Simulation summary

formula  system  functional  remark  result
amorphous HfO2 with 6.7 OH per nm²  reaction Hf(NMe2)4 → HfC8H24N4(H)* (in which the surface's O-H bond parts, with what it took from the surface in brackets; Hf(NMe2)4 = tetrakis(dimethylamido)hafnium) at a full inhibitor layer of (3-aminopropyl)triethoxysilane (bound by APTES + H* → SiC7H18NO2* + C2H6O; 1.7 per nm²), less one molecule per cell,, 1.19 nm² cell, gas at 10 Pa  transition-state theory on optB88-vdW//r²SCAN+rVV10  not checked against measurements; from a constrained structure, not a true saddle; one patch of a glass that a learned potential made; the product can fall back, so it assumes a further step that takes 1 s; the reference layer relaxed to a lower form; with estimated vibrations  base-10 logarithm of the per-site net rate in s⁻¹ at 150 °C, assuming no competing reactions 4.1; base-10 logarithm of the per-site net rate in s⁻¹ at 250 °C, assuming no competing reactions 1.7; base-10 logarithm of the per-site net rate in s⁻¹ at 350 °C, assuming no competing reactions -1.9
clean W(110)  reaction C8H17S* + H2O → OctSH + OH* at a full inhibitor layer of 1-octanethiol (bound by OctSH → C8H17S* + ½ H2; 6.1 per nm²), 1.48 nm² cell  optB88-vdW//r²SCAN+rVV10  r2SCAN+rVV10 missed its lab check on layers' densities and losses; a higher saddle may lie on the way  transition-state energy referenced to the reactants at infinite separation 1.15 eV
clean TiN(100)  Mo(CO)6 adsorbed on a full inhibitor layer of 1,3-dimethylimidazol-2-ylidene (bound by IMe → C5H7N2* + ½ H2; 3.4 per nm²), 1.78 nm² cell  transition-state theory on rev-vdW-DF2//r²SCAN+rVV10  not checked against measurements; its electronic state is in doubt; the adsorbed precursor is ionized, so this holds only at about one per cell; with estimated vibrations  Arrhenius E_a for molecular desorption at 250 °C 0.61 eV; log10 of the molecular desorption rate constant in s⁻¹ at 150 °C 9.2; log10 of the molecular desorption rate constant in s⁻¹ at 250 °C 10.6; log10 of the molecular desorption rate constant in s⁻¹ at 350 °C 11.5
amorphous SiO2 with 4.1 OH per nm²  reaction Ru(tmm)(CO)3 → Ru(tmm)(CO)2* + CO (Ru(tmm)(CO)3 = tricarbonyl(trimethylenemethane)ruthenium) at a full inhibitor layer of (dimethylamino)dimethyl(3,3,3-trifluoropropyl)silane (bound by SiMe2(C2H4CF3)(NMe2) + H* → SiC5H10F3* + C2H7N; 2.1 per nm²), less one molecule per cell,, 1.45 nm² cell  r²SCAN+rVV10  not checked against measurements; one patch of a glass that a learned potential made; the slab has a lower form  transition-state energy referenced to the reactants at infinite separation 1.17 eV; activation barrier from the adsorbed state 1.83 eV; shift of the transition-state energy by the inhibitor, inhibited less uninhibited surface, each at its best site 0.13 eV; energy of the adsorbed products relative to the separated reactants 0.97 eV; overall reaction energy, separated reactants to separated products 1.07 eV
amorphous Si3N4, surface groups: 4.3 NH2/nm² + 4.3 NH/nm²  reaction C4H11O3Si* + H2O → Si(nBu)(OH)3 + OH* at a full inhibitor layer of butyltrihydroxysilane (bound by Si(nBu)(OH)3 + NH2* → SiC4H11O3* + NH3; 3.4 per nm²), 1.16 nm² cell  r²SCAN+rVV10  its edge-sharing tetrahedra may be unusually reactive; one patch of a glass that a learned potential made; the slab has a lower form  d(H–N) of the new bond in the product 1.02 Å; d(O–Si) of the new bond in the product 1.63 Å
clean Cu(111)  HfCl4 adsorbed on a full inhibitor layer of butylsilane (bound by SiH3(nBu) → SiC4H11* + ½ H2; 6.1 per nm²), 1.48 nm² cell, gas at 10 Pa  transition-state theory on r²SCAN+rVV10  not checked against measurements; with estimated vibrations  log10 of the equilibrium fractional coverage by the intact molecule at 250 °C, ignoring reactions -10.5
clean Ru(0001)  reaction [C6H4FN]H* + Ru(EtCp)2 → [C6H4FN]Ru(EtCp)* + EtCpH (Ru(EtCp)2 = bis(ethylcyclopentadienyl)ruthenium) at a full inhibitor layer of FC6H4NH2 (bound by FC6H4NH2 → C6H5NF* + ½ H2; 2.5 per nm²), less one molecule per cell,, 1.57 nm² cell  r²SCAN+rVV10  not checked against measurements  transition-state energy referenced to the reactants at infinite separation 1.92 eV; activation barrier from the adsorbed state 3.02 eV; energy of the adsorbed products relative to the separated reactants 1.33 eV; overall reaction energy, separated reactants to separated products 0.74 eV
clean Mo(110)  dimethylbis(methylcyclopentadienyl)hafnium adsorbed, 1.12 nm² cell, gas at 10 Pa  transition-state theory on optB88-vdW//r²SCAN+rVV10  not checked against measurements; the adsorbed molecule has a nearly broken bond  log10 of the equilibrium fractional coverage by the intact molecule at 250 °C, ignoring reactions 0.0